First-principles data

Te2O2I7Br in P1
functional: sX-LDA
remark: doubtful
directionally averaged hole effective mass (harmonic mean): 0.710 m_e

Y3Sc2In2N7 in R-3m
functional: r2SCAN meta-GGA
directionally averaged hole effective mass (harmonic mean): 0.438 m_e